Simulation summary

Task: estimate the optB88-vdW//r²SCAN+rVV10 result for tetraisopropoxohafnium adsorbed on a full inhibitor layer of acetic acid (bound by AcOH + OH* → C2H3O2* + H2O; 3.4 per nm²), less one molecule per cell, on amorphous SiO2 with 4.1 OH per nm² (1.45 nm² cell) (remark: not checked against measurements; one patch of a glass that a learned potential made; the slab has a lower form).
Answer: molecular adsorption energy (negative if bound) -1.98 eV